First-principles data

PBEsol predicts that the band of the O-H stretch of weakly hydrogen-bonded OH bonded to Si (the lower in wavenumber of 2 such; one mode per cell) at the reacting site before the step O-H* + BCl3 → O-BCl2* + HCl on hydroxylated α-cristobalite SiO<sub>2</sub>(101) (single silanols, 4.9 OH/nm²) (1.6 nm² supercell) (remark: not checked against measurements; rough, from few k-points) has an IR band intensity per simulation cell (sum over both field directions parallel to the surface) of 540 km/mol.